DFT results

When B migration by the interstitial mechanism in Ru [P63/mmc] is calculated with RPBE on rescaled r²SCAN geometries (remark: the same calculation in r2SCAN missed its lab check on diffusivities), the E_m along [001] (no ZPE) is 1.67 eV and the energy barrier for [001] diffusion with zero-point vibrational energy from r2SCAN is 1.65 eV.